Calculated properties

Formula	Case	Method	Remark	Result
a-InGaZnO4 model prepared by cooling at 3 K/ps	In atom (bonded to 6 O at 2.06 to 2.45 Å), defect-free, quenched sample 2	HSE06 on r2SCAN geometries	such values missed their lab check, which had only other elements; a learned potential made the glass	C_Q(¹¹⁵In) 236 MHz
a-InGaZnO (In:Ga:Zn = 10:1:1)	In atom (bonded to 5 O and 1 H; to 5 O without the defect; 2.44 Å from the defect) at interstitial H (charge -1; as H on metal; nearest metals In at 1.9 Å, In at 1.9 Å, In at 2.4 Å, Zn at 2.7 Å and In at 3.0 Å)	r2SCAN meta-GGA	such values missed their lab check, which had only other elements; a learned potential made the glass; usually not the lowest form at this charge	C_Q(¹¹⁵In) 232 MHz; asymmetry parameter of the nuclear quadrupole interaction 0.47
amorphous In2O3	In atom (with a share of the trapped electrons; neighbours O at 2.10, 2.11, 2.21 and 2.32 Å; nearest metal In at 2.96 Å; 1.51 Å from the defect) at an O vacancy (charge 0; the missing O was bonded to 3 In; nearest metals In at 1.5 Å, In at 2.0 Å, In at 2.3 Å, In at 3.4 Å and In at 3.6 Å)	r2SCAN meta-GGA	such values missed their lab check, which had only other elements; a learned potential made the glass; it may ionize in a larger cell	C_Q(¹¹⁵In) 158 MHz; asymmetry parameter of the nuclear quadrupole interaction 0.24